{"formula": "TaNb3Ru6", "sg": "P21/m", "case": "99Ru Mössbauer spectrum", "xc": "r²SCAN", "average Mössbauer isomer shift (IS) referenced to ruthenium metal [mm/s]": -0.03}
{"formula": "orthorhombic intermetallic NiRu4Ir", "sg": "Amm2, no. 38", "case": "Ru-99 Mossbauer data", "xc": "r²SCAN", "average Mössbauer isomer shift (IS) referenced to ruthenium metal [mm/s]": -0.02}